Computed values

gaseous InPhCl2, name: dichloro(phenyl)indium by binary-encounter-Bethe (BEB) theory on Hartree-Fock orbitals with an ωB97M-V threshold (remark: not checked against measurements) → total electron-impact ionization cross section at 10 eV 0.0866 Å², total electron-impact ionization cross section at 12 eV 0.772 Å², total electron-impact ionization cross section at 15 eV 3.13 Å², total electron-impact ionization cross section at 20 eV 7.83 Å², total electron-impact ionization cross section at 30 eV 14.4 Å², total electron-impact ionization cross section at 50 eV 20.2 Å²
wurtzite AlN with Be on 4.17% of the cation sites and O on 4.17% of the anion sites, stress-free, Al46Be2N46O2 SQS supercell, one configuration, monodomain by r²SCAN+rVV10 → clamped-ion piezoelectric constant e33 -0.43 C/m², internal-strain part of the piezoelectric constant e33 1.96 C/m², clamped-ion elastic constant C33 473 GPa
gas-phase reaction e + Mo(CO)2(NO) → NO⁺ + Mo(CO)2 + 2e by PBE0-D3(BJ)//ωB97X-D3(BJ) (remark: not checked against measurements; a ground state's spin is unsure) → thermochemical threshold energy at 0 K 12.40 eV
YAl3N4 in Cm, Ga on Y's site, an ordered alloy by r2SCAN → Bader charge of the Ga atom (defect charge +2) 1.52 e, Bader charge of the Ga atom (defect charge 0) 1.62 e
InGaZnO4 in a low-density amorphous state at 5.53 g/cm³, O atom (bonded to 1 In, 1 Ga and 1 Zn at 1.82 to 2.09 Å), pristine structure from quench run 3 by HSE06 on r²SCAN geometries (remark: such values missed their lab check; a learned potential made the glass) → quadrupole coupling C_Q of ¹⁷O 4.95 MHz
bare Ru(0001) surface, tetrakis(dimethylamido)hafnium adsorbed on a full inhibitor layer of benzotriazole (bound by benzotriazole → C6H5N3*; 1.9 per nm²), less one molecule per cell,, cell footprint 1.57 nm² by optB88-vdW//r²SCAN+rVV10 (remark: not checked against measurements) → molecular adsorption energy (negative if bound) -2.08 eV
the aqueous reaction NH2OH + SiF(OH)2(OSiH3) → SiF(OH)2(ONH2) + SiH3(OH), undissociated molecules at 1 mol/L in pure water, no explicit solvent by DLPNO-CCSD(T)/CBS//B3LYP-D4 plus ωB97M-V/SMD solvation (remark: checked against only a few measurements) → Gibbs energy of reaction at 25 °C 20.1 kJ/mol
amorphous In-Ga-Zn oxide (In:Ga:Zn = 2:2:1), Ga atom (bonded to 4 O; 2.67 Å from the defect) at interstitial H (charge -1; as H on metal; nearest metals Zn at 1.6 Å, In at 2.1 Å, Ga at 2.7 Å, In at 2.8 Å and In at 3.3 Å) by HSE06 on r²SCAN geometries (remark: such values missed their lab check; a learned potential made the glass; usually not the lowest form at this charge; includes a lasting rearrangement of the glass; the sign means little, as η is near 1) → quadrupole coupling C_Q of ⁷¹Ga -30.1 MHz
Si2N2O in Cmc21, V_Si–H_i center, charge -3, C1 symmetry, local vibrational mode: the only one, mainly a stretch of O-H by HSE06 at r²SCAN's lattice (remark: rough, as the stretch pulls hard on its neighbours) → harmonic wavenumber 3222 cm-1
β-Si3N4(0001) surface terminated with 6.0 OH nm⁻² and 6.0 NH nm⁻², reaction N-H* + RuCp2 → N-Ru(C5H5)* + CpH (RuCp2 = bis(cyclopentadienyl)ruthenium), 1.50 nm² surface unit cell, gas-phase pressure of 10 Pa by transition-state theory on rev-vdW-DF2//r²SCAN+rVV10 (remark: this method missed its lab check on sticking probabilities; a higher saddle may lie on the way; a lower path may exist; a structure isn't fully relaxed; the slab has a lower form; with estimated vibrations) → log10 of the net rate per site in s⁻¹, ignoring competing reactions (150 °C) -27.0, log10 of the net rate per site in s⁻¹, ignoring competing reactions (250 °C) -21.9, log10 of the net rate per site in s⁻¹, ignoring competing reactions (350 °C) -18.4, log10 of the net rate per site in s⁻¹, ignoring competing reactions (450 °C) -15.8
Ta in Im-3m by TASK (remark: not checked against measurements) → Fermi surface area summed over both spins 69.4 Å⁻², mean Fermi velocity 7.26 ×10⁵ m/s, density of states at the Fermi level 1.14 states/(eV atom)
gas-phase dissociative electron attachment e⁻ + SiH2Me2 → SiH2Me⁻ + CH3 by r²SCAN-D4//ωB97X-D3(BJ) (remark: not checked against measurements) → thermochemical threshold energy at 0 K 2.55 eV
Pca2_1 ZrO2:Y with 6.25% Y on the cation sublattice and 1.56% compensating plus 3.12% uncompensated V_O on the O sublattice, zero stress, one Zr30Y2O61 special quasirandom structure (SQS) by r²SCAN+rVV10 (remark: not checked against measurements) → lattice constant a 5.268 Å, lattice constant b 5.071 Å, lattice constant c 5.100 Å
the gas-phase dissociative electron attachment e⁻ + ZnMe(iBu) → ZnMe⁻ + iBu by ωB97M-V//ωB97X-D3(BJ) (remark: not checked against measurements) → thermochemical threshold energy at 0 K 2.19 eV
fcc copper(111) / fcc iridium(111), bottom layer named first, 13:12 surface-cell coincidence, residual strain ≤ 1.7%, close-packed rows at 16° to those of the preceding crystal by r²SCAN + Landauer transport (remark: this method missed its lab check; an idealized interface) → specific resistance 0.486 fΩ m², mean electron reflection probability (incident from the lower Cu) 24.4 %, mean electron reflection probability (incident from the upper Ir) 57.1 %, Landauer conductance per area 0.8395 ×10¹⁵ S/m²
W in Im-3m, point defect C_i, energetically favored site, carbon surrounded by 6 W, supplied by CH4 decomposition giving off H2 by RPBE on rescaled r²SCAN geometries (remark: the same calculation in r2SCAN missed its lab check on heats of solution) → solution energy (without zero-point energy) 3.30 eV, solution energy (with zero-point energy from r2SCAN) 2.79 eV
AlHCp adsorbed on Al-terminated γ-TiAl(110) by RPBE//rev-vdW-DF2 (remark: the same calculation in rev-vdW-DF2 missed its lab check) → formation energy (against Al(s), CH4(g) and H2(g)) 5.92 eV
gas-phase dissociative electron attachment e⁻ + SiMe3Br → SiMe3 + Br⁻ by CCSD(T)//ωB97X-D3(BJ) (remark: not checked against measurements) → thermochemical threshold energy at 0 K 1.04 eV
Al3Sc in Pm-3m, freestanding 3.03 nm thick membrane with (110) surface orientation, made, atomic layers: 21, termination: Al on both faces by PBEsol on rescaled r²SCAN geometries (remark: not checked against measurements) → excess energy over the bulk crystal (0 K, surplus atoms referred to Al metal) 0.099 eV/atom, excess energy per nominal surface area (0 K, surplus atoms referred to Al metal) 1.42 J/m²
amorphous oxide with a metal composition of In:Ga:Zn = 2:1:2, Ga atom (bonded to 4 O; to 5 O without the defect; 2.12 Å from the defect) at an O vacancy (charge 0; the missing O was bonded to 1 In and 2 Ga; nearest metals Ga at 1.2 Å, In at 1.9 Å, Ga at 2.1 Å, Ga at 3.3 Å and Zn at 3.4 Å) by r2SCAN (remark: such values missed their lab check; a learned potential made the glass; it may ionize in a larger cell; the sign means little, as η is near 1) → quadrupole coupling C_Q of ⁷¹Ga 12.8 MHz, field-gradient asymmetry η 0.92
Hf0.5Zr0.5O2 in the tetragonal P42/nmc structure with Zn replacing 3.12% of the cations, charge-balanced by vacancies on 1.56% of the O sites, in-plane lattice fixed to the polar phase's (001) plane at +2% biaxial strain, most stable orientation of this phase, one Zr16Hf15ZnO63 special quasirandom structure by PBEsol (remark: the same calculation in r2SCAN+rVV10 missed its lab check; the tetragonal cell is distorted, and is tetragonal only on average; linear only in small fields; functionals disagree widely) → mean static permittivity (at fixed strain) 34.3, static permittivity normal to the film (at fixed strain, with its fourfold axis in the film's plane) 32.9, lowest principal static permittivity (at fixed strain) 19.3, middle principal static permittivity (at fixed strain) 32.4, highest principal static permittivity (at fixed strain) 51.2
rearranged, otherwise bare β-Ga2O3(010) slab with H adatoms at an areal density of 14.6 nm⁻², removal of one surface atom as H2O(g), simulation cell with a 1.37 nm² cross-section parallel to the surface by rev-vdW-DF2//r²SCAN+rVV10 (remark: not checked against measurements; a rebuilt layer, which a real surface needn't reach; an upper bound) → removal energy (at the easiest site found, with any ligands taken from the surface) 0.56 eV
AlN (wurtzite), Sc content 50% of cation sites, (0001) film, in-plane biaxial strain -3%, a single quasi-random Al24Sc24N48 configuration by r²SCAN+rVV10 (remark: not checked against measurements) → lattice constant a 3.283 Å, lattice constant c 5.102 Å
an isolated pair of neutral Cr and Ag atoms, lowest electronic state found by scalar-relativistic r²SCAN → energy of the next electron configuration found above the lowest (0.9 Å apart) 0.37 eV, energy of the next electron configuration found above the lowest (1 Å apart) 0.36 eV, energy of the next electron configuration found above the lowest (1.1 Å apart) 0.28 eV, energy of the next electron configuration found above the lowest (1.2 Å apart) 0.01 eV, energy of the next electron configuration found above the lowest (1.3 Å apart) 0.22 eV, energy of the next electron configuration found above the lowest (1.4 Å apart) 0.80 eV
5-coordinate surface site on α-AlF3(01-12), reaction Al* + NH3(g) → Al(NH3)* at a top Al atom (originally bonded to 5 F), simulation cell with a 1.92 nm² cross-section parallel to the surface by rev-vdW-DF2//r²SCAN+rVV10 (remark: not checked against measurements) → reaction energy of the ligand's uptake -2.29 eV
monoclinic (P21/c) Hf0.5Zr0.5O2 with Ce on 6.25% of the cation sites, clamped to the polar phase's (001) plane at +3% biaxial strain, in its own lowest orientation, one quasi-random Hf15Zr15Ce2O64 cell by r²SCAN+rVV10 → effective coordination number of O 3.4, mean bond length of O 2.149 Å
CoAl in Pm-3m, suspended 1.27 nm diameter [100]-oriented nanowire, 32 atoms/cell, cell formula Al16Co16 by PBEsol → largest atomic magnetic moment 1.27 μB, lowest atomic magnetic moment (negative if opposed to the largest) -0.11 μB, net sum of the atomic magnetic moments (per 32-atom cell) 5.08 μB
Y3Al5O12 garnet, point defect Sn_Al, at the 16a Wyckoff position with 6 O nearest neighbours, average distance 1.92 Å by DD-RSH-CAM (remark: this method missed its lab check) → highest stable charge 1 e, lowest stable charge -1 e
Rh(Me-amd)(CO)2 adsorbed on Rh(111), Me-amd: N,N'-dimethylacetamidinate by detailed balance with unit sticking on rev-vdW-DF2 (remark: this method missed its lab check on binding energies) → log10 of the desorption rate constant in s⁻¹ (200 °C) -17.2, log10 of the desorption rate constant in s⁻¹ (300 °C) -10.7, log10 of the desorption rate constant in s⁻¹ (400 °C) -6.1
a shorted capacitor of tetragonal (P4mm) PbTiO3 (001) between RuO2-ended SrRuO3(001) electrodes, 17 cation planes thick, ending in PbO, cubic perovskite SrRuO3 strained to fit the film, abrupt single-domain model, with Ba in place of all the outermost cations at its top interface, polarized away from the top interface, planes counted from the interface that the polarization points away from by r²SCAN+rVV10 (remark: not checked against measurements) → mean cation Bader charge in cation plane 7 1.44 e, mean cation Bader charge in cation plane 8 2.31 e, mean cation Bader charge in cation plane 9 1.44 e, mean cation Bader charge in cation plane 10 2.31 e, mean cation Bader charge in cation plane 11 1.44 e, mean cation Bader charge in cation plane 12 2.31 e
aqueous reaction Si(CH3)3-OSiH3 + H2O (Si–O cleavage, low-k organosilicate cluster model), 3 additional explicit water molecules, pure water, direct pathway without an adduct by LC-ωPBE-D3(BJ)/SMD//B3LYP-D4 (remark: this method missed its lab check) → Gibbs energy barrier at 25 °C (largest rise from the reactants or any minimum reached first) 151.3 kJ/mol, log10 of the Eyring rate per bond in s⁻¹ (25 °C, in pure water) -13.7
Ti(PO4)(OH)3(H2O)²⁻ ion in water solution, octahedral, singlet, ligand bound by 2 phosphoryl O; ligand, in any protonation state: phosphate by B3LYP-D4/C-PCM with 12 explicit outer waters → mean bond length from Ti to the ligand's phosphoryl O 2.067 Å, mean bond length from Ti to hydroxide 1.848 Å, mean bond length from Ti to water 2.460 Å, number of hydrogen bonds donated to the outer waters 4, number of hydrogen bonds accepted from the outer waters 9